Computed values

compound	case	theory	¹⁷O isotropic hyperfine coupling constant [MHz]	b(¹⁷O) in A∥ = a + 2b [MHz]	eQV_zz/h at the ¹⁷O nucleus [MHz]	ηQ	net spin within the atom's Voronoi cell [electrons]	atomic s spin population ρs (PAW sphere) [electrons]
α-quartz silica	germanium-oxygen pair (Ge_{Si}–O_{i}), charge +2, spin 1, about C1 symmetry, nucleus: O with 1 O at 1.22 Å, part of the defect and with the most spin	HSE06	-38.8	56.0	-7.95	0.37	1.176	0.016
baddeleyite-type hafnium oxide	substitutional chromium impurity at the hafnium site, charge 0, spin 1, about C1 symmetry, nucleus: O with 1 Cr at 2.06 Å and 3 Hf at 2.17 to 2.26 Å, 2.06 Å from the atom with the most spin	HSE06	1.34	2.23	-2.08	0.49	-0.015	-0.001